First-principles data

| formula | symmetry | theory | remark | formation energy [eV per atom] |
|---|---|---|---|---|
| V₃Ag₄ | #191 | r²SCAN+SOC | - | 0.32 |
| PdTl₂F₆ | #225 | rMS-RPBEl | - | -1.53 |
| GaAl₆N₄As₃ | #160 | SCAN+rVV10 | doubtful: it includes the strain energy of another functional's geometry | -0.64 |
| Pd₂AgSn | #225 | RPA@r²SCAN | - | -0.46 |
| Cs₃Tl₂InO₆ | #12 | DFT (PBEsol) | - | -1.17 |
| Au₄Al₃ | #139 | optB88-vdW | - | -0.37 |
| ordered Sr₀.₅Ca₀.₅Se₀.₅Te₀.₅ | #160 | MS2 | doubtful: it includes the strain energy of another functional's geometry | -1.96 |
| ScWO₄ | #65 | DFT (PBEsol) | - | -2.69 |
| MoSnS2Te2 | C2 | DFT-LDA | doubtful: it includes the strain energy of another functional's geometry | -0.10 |
| Zn₂Sn | #225 | DFT (PBEsol) | - | 0.16 |
| Al₄N₂PAs | #156 | DFT (PBEsol) | - | -0.63 |
| Li₂PdCu₉ | #164 | DFT (PBEsol) | - | -0.04 |
| Ag₂CdGeTeSe₃ | #8 | DFT (PBEsol) | - | -0.21 |
| Zr6CN5 | P4/mmm | SevenNet-l3i5 (machine-learned potential) | - | -1.59 |
| Ta4Pt | I4/m | OFR2 | - | -0.28 |
| Ti2NbWN2 | P4mm | hybrid DFT (HSE06) | - | -0.55 |
| YRu₂P₂ | #139 | DFT (r2SCAN) | - | -1.14 |
| MgHg2Zn2Te5 | Imm2 | DFT (PBEsol) | - | -0.36 |
| MgHfN₂ | #122 | DFT (PBEsol) | - | -1.34 |
| ordered Ga₀.₅Al₀.₅BSb₂ | #38 | vdW-DF2 | - | 0.26 |
| ZrRhNiIn | #216 | RPA@r²SCAN | - | -0.60 |
| MgCd3Te4 | I-42m | DFT (PBEsol) | - | -0.49 |
| Na₃CdF₆ | #146 | DFT (PBEsol) | - | -2.25 |
| ScAuGe | #216 | MS2 | - | -0.76 |
| VRe | #221 | DFT (PBEsol) | - | -0.36 |
| ScNb₃Zr₂ | #189 | r²SCAN+SOC | - | 0.23 |
| ordered TiAgIn₀.₅Ga₀.₅ | #187 | optB88-vdW | doubtful: it includes the strain energy of another functional's geometry | -0.02 |
| AlSnSe₃ | #162 | DFT-LDA | - | -0.49 |
| scandium oxybromide (ScOBr) | #12 | r²SCAN+D3(BJ)-ATM | - | -3.15 |
| ZnHg4Se4Te | I-4m2 | DFT-LDA | - | -0.26 |
| TaPdAl | #107 | DFT (PBEsol) | - | -0.55 |
| Ti₂TaAl₅ | #25 | DFT (PBEsol) | - | -0.36 |